* HfF₄(100) surface, reaction Hf* + F* + SiCl4(g) → HfCl* + SiFCl3(g) at a top Hf atom (originally bonded to 6 F), lateral cell area of 1.52 nm²: RPBE//r²SCAN+rVV10 (remark: not checked against measurements) reaction energy of the ligand's uptake -0.11 eV
* loss of O⁺ from gas-phase CO(OH)₂⁺ leaving neutral C(OH)₂, parent molecule: carbonic acid: ωB97M-V//ωB97X-D3(BJ) (remark: not checked against measurements) ΔE_diss(0 K) 9.39 eV